DFT results

| Formula | System | Functional | Remark | ETS − E(separated reactants) [eV] | Reaction barrier from the adsorbed state [eV] |
|---|---|---|---|---|---|
| clean Mo(110) surface | reaction [C5H7O2]* + Mo(PhEt)2 → [C5H7O2]Mo(PhEt)* + PhEt (Mo(PhEt)2 = bis(ethylbenzene)molybdenum) at a full inhibitor layer of acetylacetone (enol) (bound by Hacac → C5H7O2* + ½ H2; 3.3 per nm²), less one molecule per cell,, lateral cell area: 1.54 nm² | optB88-vdW//r²SCAN+rVV10 | not checked against measurements; from a constrained structure, not a true saddle | 0.94 | 2.05 |
| amorphous Al2O3 surface with an OH density of 7.2 nm⁻² | reaction [C6H6N]* + MoCl5 → Cl* + [C6H6N]MoCl4 at a full inhibitor layer of aniline (bound by aniline + OH* → C6H6N* + H2O; 4.5 per nm²), lateral cell area: 1.11 nm² | optB88-vdW//r²SCAN+rVV10 | not checked against measurements; a higher saddle may lie on the way; from a constrained structure, not a true saddle; one patch of a glass that a learned potential made; the constraint may raise the top; the slab has a lower form | 1.93 | 2.68 |